## monoclinic Lu12AuTa3O28 (space group P2)
r2SCANh results
formation energy per atom: -3.4 eV/atom

## IrSiSe (space group P21/c)
r2SCAN results
mean atomic volume: 17 A^3/atom

## tetragonal NiPt2Cu (space group P4/mmm)
r2SCAN results
bulk modulus B0: 223 GPa

## KTlMgSnO4 (space group R3c)
r2SCAN results
mean atomic volume: 18 A^3/atom

## UO2(OH)2 (space group Pbca)
r2SCAN+rVV10 results
formation energy per atom: -2.3 eV/atom
experiment: formation enthalpy = -1533.8 kJ/mol (β, orthorhombic, 298.15 K)

## tetragonal Sb2SiSe4 (space group P42/m), (210) slab
r2SCAN+rVV10 results
γ_surf: 0.3 J/m^2

## tetragonal Cs4PtSn9 (space group I4mm)
PBEsol results
mean atomic volume: 43 A^3/atom

## tetragonal Cu2PoO4 (space group I41/a)
r2SCAN results
magnetic moment per atom: 0.0 μB/atom

## Cs4BaCaH8 (space group P4/nmm)
r2SCAN results
mass density: 3.40 g/cc
decomposition energy (negative if stable): 25 meV/atom
cohesive energy Ec: 2.23 eV/atom

## orthorhombic Li3Ti3Ta5Co8Si8 (space group Amm2), (001) slab, no spin
r2SCAN results
remark: may be polar
γ_surf: 2.5 J/m^2

## Cs2LiAlTe2Br2 (space group P2/c)
r2SCAN+rVV10 results
formation energy per atom: -1.4 eV/atom

## InGa3S5 (space group P21)
r2SCAN+rVV10 results
magnetic moment per atom: 0.0 μB/atom

## monoclinic Li2Mg2HfO5 (space group C2/m)
HSE06 results
calculated electronic band gap: 6.3 eV

## monoclinic Sc2Se2S (space group C2/m)
r2SCAN results
formation energy per atom: -2.0 eV/atom

## hexagonal LiBC (lithium borocarbide) (space group P63/mmc), gap: HSE06, wavelength: 589, thickness: 500
r2SCAN with independent particles and HSE06's gap, where absorption reaches 1 per μm results
remark: by direct transitions alone, 0.33 eV above the indirect gap
absorption onset (α = 1 μm⁻¹): 1.94 eV

## cubic Ra2RhH6 (space group Fm-3m)
r2SCAN results
formation energy per atom: -0.6 eV/atom

## KNaHgTe (space group F-43m)
r2SCAN+rVV10 results
magnetic moment per atom: 0.0 μB/atom

## tetragonal Lu7Pt16Cu8Al (space group P4/mmm)
r2SCAN results
bulk modulus B0: 175 GPa

## hexagonal Be3ScN3 (space group P63/mmc)
HSE06 results
calculated electronic band gap: 2.5 eV

## rhombohedral Mg10Al3O4(NH)2(CN2)8F (space group R3m)
r2SCAN+rVV10 results
mass density: 2.62 g/cc
decomposition energy (negative if stable): 69 meV/atom
cohesive energy Ec: 5.46 eV/atom

## Ti29N30 (space group P3m1), face: (0 1 15)
r2SCAN results
percentage of total facet area from the {0 1 15} form in the equilibrium morphology: 25 %

## SnGe25Si14 (space group P-4)
r2SCAN results
decomposition energy (negative if stable): 19 meV/atom

## monoclinic TlCrGeSeS3 (space group P21/m)
r2SCAN results
remark: the magnetic order is undecided
maximum atomic magnetic moment μ_max: 2.74 μB
spontaneous magnetization: 0.21 T
ferromagnetic stabilization energy relative to the lowest competing magnetic order: 0.0 meV per magnetic atom

## cubic Ir2Si (space group Fm-3m), Va_Ir^×, Ir-rich
r2SCAN results
formation energy E_f: 1.9 eV